First-principles data

With WC, we obtain for NaCu3ZrTeSeS2 (No. 8) (remark: doubtful: it includes the strain energy of another functional's geometry) an energy of mixing from NaCu3ZrSe2S2 and NaCu3ZrTe2S2 in the Cmm2 structure of -10.20 meV/atom.